{"compound": "FePt₂Ni₅", "space_group": "P4/mmm", "system": "Pd atom occupying a Ni lattice site (next to 8 Ni and 4 Pt), 5% Pd", "method": "LDA", "near-Fermi-level density of states (DOS, window half-width ≈ 0.4 eV) [states/eV per atom]": 1.315, "spin polarization near the Fermi level [%]": -34.01, "net spin magnetic moment per cell [μB]": 25.05, "highest spin moment of any atom [μB]": 2.809}
{"compound": "Be5Zr", "space_group": "P6/mmm", "method": "PBEsol", "near-Fermi-level density of states (DOS, window half-width ≈ 0.4 eV) [states/eV per atom]": 0.254}